{"formula": "monoclinic FeTaTe₃", "sg": "P2₁/m", "xc": "r2SCAN+rVV10", "exfoliation energy [meV/Å²]": 20.71}
{"formula": "rhombohedral BiGeTe₃", "sg": "R3̄", "xc": "r2SCAN+D4", "exfoliation energy [meV/Å²]": 14.1, "exfoliation energy without the dispersion term [meV/Å²]": 4.45}
{"formula": "tetragonal Hf₃Se₂", "sg": "I4/mmm", "xc": "r2SCAN+rVV10", "exfoliation energy [meV/Å²]": 31.6}
{"formula": "triclinic Co₃Ta₄Se₁₂", "sg": "P1̄", "xc": "r2SCAN+rVV10", "exfoliation energy [meV/Å²]": 21.75}
{"formula": "orthorhombic ZrSe₅", "sg": "Cmcm", "xc": "r2SCAN+D4", "exfoliation energy [meV/Å²]": 13.8, "exfoliation energy without the dispersion term [meV/Å²]": 4}
{"formula": "2H-TaSe₂", "sg": "P6₃/mmc", "xc": "r2SCAN+D4", "exfoliation energy [meV/Å²]": 17.7, "exfoliation energy without the dispersion term [meV/Å²]": 5.2}
{"formula": "monoclinic ZnPSeS₂", "sg": "C2/m", "xc": "r2SCAN+D4", "exfoliation energy [meV/Å²]": 14.7}
{"formula": "rhombohedral Tb₂CBr₂", "sg": "R3̄m", "xc": "r2SCAN+D4", "exfoliation energy [meV/Å²]": 11.3, "exfoliation energy without the dispersion term [meV/Å²]": 2.66}
{"formula": "monoclinic Cu₂MoO₄(SeO₃)", "sg": "P2₁/c", "xc": "r2SCAN+U+rVV10", "exfoliation energy [meV/Å²]": 48.2}
{"formula": "1T-PtSe₂", "sg": "P3̄m1", "xc": "r2SCAN+rVV10", "exfoliation energy [meV/Å²]": 22.1, "exfoliation energy without the dispersion term [meV/Å²]": 2.81}
{"formula": "Y3C2", "sg": "P-3m1", "xc": "r2SCAN+D4", "exfoliation energy [meV/Å²]": 84.1, "exfoliation energy without the dispersion term [meV/Å²]": 76.51}
{"formula": "monoclinic GeSiSe₃", "sg": "C2/m", "xc": "r2SCAN+D4", "exfoliation energy [meV/Å²]": 16.9}
{"formula": "MgV8O20", "sg": "Pm", "xc": "r2SCAN+rVV10", "exfoliation energy [meV/Å²]": 28.8, "exfoliation energy without the dispersion term [meV/Å²]": 12.68}
{"formula": "rhombohedral InSbTe₃", "sg": "R3m", "xc": "r2SCAN+rVV10", "exfoliation energy [meV/Å²]": 19.8}
{"formula": "triclinic Ni₃Fe₂(SeO₃)₆·2H₂O", "sg": "P1̄", "xc": "r2SCAN+U+rVV10", "exfoliation energy [meV/Å²]": 38.7}
{"formula": "rhombohedral InSb₃Te₆", "sg": "R3̄m", "xc": "r2SCAN+rVV10", "exfoliation energy [meV/Å²]": 20.2}
{"formula": "orthorhombic As₂SO₆", "sg": "P2₁2₁2", "xc": "r2SCAN+rVV10", "exfoliation energy [meV/Å²]": 21.7, "exfoliation energy without the dispersion term [meV/Å²]": 9.58}
{"formula": "2H-MoS₂", "sg": "P6₃/mmc", "xc": "r2SCAN+rVV10", "exfoliation energy [meV/Å²]": 22.8, "exfoliation energy without the dispersion term [meV/Å²]": 3.58}
{"formula": "NbMo2O8", "sg": "C2/m", "xc": "r2SCAN+rVV10", "exfoliation energy [meV/Å²]": 33.0}
{"formula": "rhombohedral Th₂C", "sg": "R3̄m", "xc": "r2SCAN+D4", "exfoliation energy [meV/Å²]": 108.9, "exfoliation energy without the dispersion term [meV/Å²]": 95.38}
{"formula": "2H-WS₂", "xc": "r2SCAN+rVV10", "exfoliation energy [meV/Å²]": 22.8, "exfoliation energy without the dispersion term [meV/Å²]": 2.04}
{"formula": "Rb4OI", "sg": "Cmcm", "xc": "r2SCAN+rVV10", "exfoliation energy [meV/Å²]": 21.3, "exfoliation energy without the dispersion term [meV/Å²]": 16.98}
{"formula": "monoclinic UBr₃F", "sg": "C2/m", "xc": "r2SCAN+D4", "exfoliation energy [meV/Å²]": 9.0}
{"formula": "1T-SiTe2", "sg": "P-3m1", "xc": "r2SCAN+D4", "exfoliation energy [meV/Å²]": 15.8, "exfoliation energy without the dispersion term [meV/Å²]": 4.47}
{"formula": "rhombohedral Ge₃Te₄", "sg": "R3̄m", "xc": "r2SCAN+D4", "exfoliation energy [meV/Å²]": 18.85}
{"formula": "hexagonal TaS₂", "sg": "P6̄m2", "xc": "rev-vdW-DF2", "exfoliation energy [meV/Å²]": 24.32}
{"formula": "Ni2MnTe3", "sg": "P21/m", "xc": "r2SCAN+rVV10", "exfoliation energy [meV/Å²]": 25.3}
{"formula": "orthorhombic GdB", "sg": "Cmcm", "xc": "r2SCAN+rVV10", "exfoliation energy [meV/Å²]": 114.93}
{"formula": "GaTaO3", "sg": "R-3", "xc": "r2SCAN+rVV10", "exfoliation energy [meV/Å²]": 16.49}
{"formula": "hexagonal GdCl₂", "sg": "P6₃/mmc", "xc": "r2SCAN+rVV10", "exfoliation energy [meV/Å²]": 13.2}
{"formula": "GdTe3", "sg": "Cmcm", "xc": "r2SCAN+rVV10", "exfoliation energy [meV/Å²]": 23.0}
{"formula": "MnRhBi3", "sg": "Cmmm", "xc": "r2SCAN+rVV10", "exfoliation energy [meV/Å²]": 33.0}